Computed values

Compound, Space group, System, Theory, Remark, Result
2H-tungsten(IV) sulfide, -, interstitial B atom, r2SCAN+rVV10 with HSE06 band edges, a lower state may be missing; a charge may not be stable, zero phonon line (electron capture at charge 0) 1.00 eV; relaxation energy (electron capture at charge 0) 0.05 eV; emission width at 300 K (electron capture at charge 0) 0.12 eV
diamond cubic elemental silicon, Fd-3m, "interstitial Os atom, net spin 1 μB at charge +1 and 2 μB at charge 0", HISS, such values missed their lab check, emission width at 0 K (electron capture at charge +1) 0.06 eV; emission width at 0 K (hole capture at charge 0) 0.06 eV
polar orthorhombic (Pca21) ZrO2 with Sc on 6.25% of the cation sites and compensating vacancies on 1.56% of the O sites, -, "(111) film at +2% biaxial strain, one quasi-random Zr30Sc2O63 cell, uniform polarization reversal through the tetragonal structure", LDA, not checked against measurements, "switching barrier 22.8 meV per formula unit; energy of the reversed state relative to the start, with the dopants left in place 7.3 meV per formula unit; spontaneous polarization (half the charge switched along c) 46.9 μC/cm²"
Ge(100)-2×1 saturated with one OH and one H per dimer (OH groups aligned on one side of the row), -, "band of the O-H stretch of OH bonded to Ge (the lower in wavenumber of 2 such; one mode per cell) at the reacting site after the step O-H* + HfCl4 → O-HfCl3* + HCl, 1.3 nm² cell", r2SCAN+rVV10, the product may have lower forms, harmonic wavenumber 3702 cm-1; anharmonic wavenumber (Morse estimate) 3510 cm-1; harmonic wavenumber with D in place of H 2695 cm-1
gaseous Zr(OtBu)2⁻, -, "doublet, anion of: bis(tert-butoxo)zirconium", ωB97X-D3(BJ), -, zero-point energy 6.814 eV
zinc blende Al0.75Sc0.25N with Ga on 25% of the cation sites, -, "stress-free, one quasi-random Al24Sc12Ga12N48 cell", HSE06 on r2SCAN+rVV10 geometries, this method missed its lab check, calculated band gap (counting any defect levels) 4.2 eV
a-In–Ga–Zn–O with cation ratio In:Ga:Zn = 4:2:3, -, "In atom (bonded to 6 O; 2.63 Å from the defect) at interstitial H (charge +1; as a hydroxyl; nearest metals Zn at 2.4 Å, In at 2.5 Å, Zn at 2.5 Å, In at 2.6 Å and In at 2.6 Å)", r²SCAN, "not checked against measurements; a learned potential made the glass; without the cell's charged background, about 0.2 eV higher per unit of positive charge; with the core hole its sign may differ", initial-state In 1s binding-energy shift (relative to its element's mean in the defect-free film) -0.06 eV; initial-state In 1s binding-energy shift (relative to the same atom without the defect) 0.29 eV
wurtzite gallium mononitride, P63mc, "substitutional Mg on the Ga site, charge 0, spin 1/2, about C1 symmetry, nucleus: Ga with 4 N at 1.94 to 1.95 Å, 4.85 Å from the atom with the most spin", r2SCAN on HSE06 geometries, may not be the lowest state of this charge; the cell is far too small for this state, quadrupole coupling eQVzz/h of ⁶⁹Ga 2.47 MHz; net spin on the atom (in its Voronoi cell) -0.001 electrons
"hydroxylated monoclinic HfO2(-111), with 2.3 terminal OH and 2.3 bridging OH per nm²", -, "surface O atom (bonded to 3 Hf, and to Hf of the adsorbate; 1.2 Å below the adsorbate-free surface's top heavy atom) beside the adsorbed product of the step O-H* + Hf(OtBu)4 → O-Hf(OtBu)3* + tBuOH, coverage 0.76 per nm²", HSE06 ΔSCF on r2SCAN+rVV10 geometries, "its lab check passed, but had no case like this; the product may have lower forms", "core-level O 1s binding energy (from the vacuum level of the adsorbate-free surface, calibrated to one measured line) 535.29 eV; core-level O 1s binding-energy shift (relative to the substrate's own line) 0.10 eV"
"aqueous conversion of [Zr(O2)2(H2O)4] (distorted dodecahedral, singlet, ligand bound by 4 O) to [Zr(HO2)(O2)(OH)(H2O)3] (dodecahedral, singlet, ligand bound by 3 O and 1 OH, protonated at coordinated O)", -, "balanced by liquid water; ligand, in any protonation state: peroxide", ωB97M-V/SMD//B3LYP-D4 with no outer waters, not checked against measurements, standard Gibbs energy change at 25 °C 1.2 kJ/mol
"one Ir atom on free-standing pristine monolayer 1H-WSe2, at 2% biaxial tension", -, -, r2SCAN+rVV10, not checked against measurements; may not be converged; a trap on the path costs more to leave, barrier to pass through the sheet from where it lands 0.46 eV
Si–O bond cleavage in Si(OSiH3)2(OH)-OSiH3 (SiO2 cluster model) by OH⁻ and N(CH3)4⁺ in aqueous solution, -, "3 further explicit waters, etchant at 1 mol/L, its parts already together, associative path", ωB97M-V/SMD//B3LYP-D4, this method missed its lab check; the change with temperature is unreliable, "Gibbs energy barrier at 80 °C (largest rise from the reactants or any minimum reached first) 66.0 kJ/mol; log10 of the Eyring rate per bond in s⁻¹ (80 °C, 1 mol/L of preassociated etchant) 3.1"
gaseous S(OH)(OiPr), -, name: hydroxo(isopropoxo)sulfur, ωB97X-D3(BJ), -, Hirshfeld charge on the S atom 0.12 e; Hirshfeld charge on the hydroxo ligand -0.06 e; Hirshfeld charge on the isopropoxo ligand -0.05 e
"adsorption system of AlCl3 on hydroxylated TiO2(001) (anatase), 4.7 terminal OH nm^-2", -, "coverage 0.78 per nm², intact", RPA+rSE@PBEsol//r2SCAN+rVV10, "not checked against measurements; the real surface's reconstruction is left out; counts from the monomer, though the vapour can be largely dimers", adsorption energy (negative if bound) -2.13 eV
gaseous WClBr, -, name: bromochlorotungsten, B2GP-PLYP-D3(BJ)//ωB97X-D3(BJ), a ground state's spin is unsure, electronic energy of the triplet relative to the quintet 0.20 eV
zinc-blende boron monoarsenide, -, "substitutional O on the As site, charge +1, O relaxed off the site, no free-carrier scattering", HSE06 (partly with r2SCAN force constants) + T-matrix and Boltzmann transport, "the same calculation in r2SCAN missed its lab check on dopants that give free carriers; from a small supercell, whose images affect the defect strongly", threshold defect concentration (lowering the lattice thermal conductivity at 300 K by 10%) 2.7e+17 cm⁻³; threshold defect concentration (lowering the lattice thermal conductivity at 300 K by 50%) 2.7e+18 cm⁻³
OH-terminated amorphous SiO2 (4.1 OH nm⁻²), -, "reaction O-H* + Ru(EtCp)(dmpd) → O-Ru(EtCp)* + Hdmpd (Ru(EtCp)(dmpd) = (2,4-dimethylpentadienyl)(ethylcyclopentadienyl)ruthenium) at a full inhibitor layer of trimethoxy(propyl)silane (bound by Si(nPr)(OMe)3 + H* → SiC5H13O2* + CH4O; 2.8 per nm²), less one molecule per cell,, 1.45 nm² cell, gas at 10 Pa", transition-state theory on optB88-vdW//r2SCAN+rVV10, not checked against measurements; one patch of a glass that a learned potential made; the slab has a lower form; with estimated vibrations, Arrhenius activation energy of the reaction from the adsorbed state (250 °C) 1.01 eV; log10 of the rate constant of the reaction from the adsorbed state in s⁻¹ (250 °C) 2.8; log10 of the reverse rate constant in s⁻¹ (250 °C) 10.9; Arrhenius activation energy of desorption of the gaseous product (250 °C) 1.48 eV; log10 of the rate constant of desorption of the gaseous product in s⁻¹ (250 °C) 5.4; log10 of the reaction probability per collision (250 °C) -10.7
180° DW on (11-20) in wurtzite-type Al0.833Yb0.167N, -, "the armchair inversion boundary, one random arrangement of 240 sites", LDA on r2SCAN+rVV10 geometries, not checked against measurements, "wall energy 264 mJ/m²; mean barrier for the wall to move one step, held flat 238 mJ/m²"
sinoite (disilicon dinitride oxide), -, "defect pair of a N monovacancy and substitutional B on the Si site, charge -1, spin 1/2, about C1 symmetry, nucleus: O with 2 Si at 1.61 to 1.65 Å, 4.71 Å from the atom with the most spin", PBEsol on HSE06 geometries, this charge is never the stable one, isotropic ¹⁷O hyperfine coupling a -36.9 MHz; axial ¹⁷O hyperfine coupling b (A∥ = a + 2b) -5.03 MHz; quadrupole coupling eQVzz/h of ¹⁷O -4.60 MHz; net spin on the atom (in its Voronoi cell) 0.037 electrons
an isolated pair of neutral Si and Re atoms, -, "lowest electronic state found, relative to the separate atoms", scalar-relativistic Hartree-Fock, not checked against measurements, interaction energy (0.6 Å apart) 820.5 eV; interaction energy (0.7 Å apart) 486.4 eV; interaction energy (0.8 Å apart) 303.4 eV
wurtzite-phase ZnO, -, "(0001) film at -2% biaxial strain, lowest unconstrained path found for polarization reversal in 48 formula units", r²SCAN, not checked against measurements, switching barrier 73.1 meV per formula unit
"gallium zinc oxide (amorphous, 1 Ga per 5 Zn)", -, "O atom (bonded to 1 Ga and 3 Zn at 1.83 to 2.30 Å), defect-free, quenched sample 1", r²SCAN, such values missed their lab check; a learned potential made the glass, quadrupole coupling C_Q of ¹⁷O 2.47 MHz; field-gradient asymmetry η 0.18
bond scission of adsorbed SiF3N(CH3)2 that gives N(CH3)2* and SiF3* on the Si-terminated (10-12) surface of TaSi2, -, -, RPBE//rev-vdW-DF2, not checked against measurements, reaction energy (each species adsorbed separately) -0.44 eV
wurtzite AlN with Zr on 6.25% of the cation sites and compensating vacancies on 2.08% of the cation sites, -, "stress-free, one quasi-random Al44Zr3N48 cell", PBEsol, -, static permittivity perpendicular to c (at fixed strain) 8.88; static permittivity along c (at fixed strain) 12.58